Simulation summary

When RuO4 adsorbed on clean a-HfO<sub>2</sub> surface (1.19 nm² periodic slab model) is calculated with transition-state theory on HSE06-D3(BJ)//r2SCAN+rVV10 (remark: not checked against measurements; one patch of a glass that a learned potential made), the activation energy for molecular desorption from the Arrhenius equation at 250 °C is 1.15 eV, the log10 of the molecular desorption rate constant in s⁻¹ at 150 °C is 3.4, the log10 of the molecular desorption rate constant in s⁻¹ at 250 °C is 6.0, the log10 of the molecular desorption rate constant in s⁻¹ at 350 °C is 7.8 and the log10 of the molecular desorption rate constant in s⁻¹ at 450 °C is 9.1.

When MoCl5 adsorbed on a full inhibitor layer of C6H6 (bound by C6H6 → C6H5* + ½ H2; 2.6 per nm²), less one molecule per cell, on clean Mo(110) (1.54 nm² periodic slab model) is calculated with transition-state theory on rev-vdW-DF2//r2SCAN+rVV10 (remark: not checked against measurements; its electronic state is in doubt; with estimated vibrations), the activation energy for molecular desorption from the Arrhenius equation at 400 °C is 5.87 eV, the log10 of the molecular desorption rate constant in s⁻¹ at 250 °C is -38.6, the log10 of the molecular desorption rate constant in s⁻¹ at 400 °C is -25.9 and the log10 of the molecular desorption rate constant in s⁻¹ at 550 °C is -17.9.

We ran transition-state theory on optB88-vdW//r2SCAN+rVV10 on (cyclopentadienyl)tris(dimethylamido)hafnium adsorbed on amorphous SiO<sub>2</sub> film surface with an areal OH density of 4.1/nm² (1.45 nm² periodic slab model) (remark: not checked against measurements; one patch of a glass that a learned potential made; the slab has a lower form) and found that its activation energy for molecular desorption from the Arrhenius equation at 250 °C is 1.42 eV, its log10 of the molecular desorption rate constant in s⁻¹ at 150 °C is 3.7, its log10 of the molecular desorption rate constant in s⁻¹ at 250 °C is 6.9, its log10 of the molecular desorption rate constant in s⁻¹ at 350 °C is 9.1 and its log10 of the molecular desorption rate constant in s⁻¹ at 450 °C is 10.7.

When isopropoxodimethylaluminium adsorbed on a full inhibitor layer of bis(dimethylamino)dimethylsilane (bound by SiMe2(NMe2)2 + H* → SiC4H12N* + C2H7N; 1.8 per nm²), less one molecule per cell, on amorphous Al2O3 with 7.2 OH per nm² (1.11 nm² cell) is calculated with transition-state theory on optB88-vdW//r2SCAN+rVV10 (remark: not checked against measurements; one patch of a glass that a learned potential made; the slab has a lower form; with estimated vibrations), the activation energy for molecular desorption from the Arrhenius equation at 250 °C is 2.37 eV, the log10 of the molecular desorption rate constant in s⁻¹ at 150 °C is -7.7, the log10 of the molecular desorption rate constant in s⁻¹ at 250 °C is -2.2 and the log10 of the molecular desorption rate constant in s⁻¹ at 350 °C is 1.4.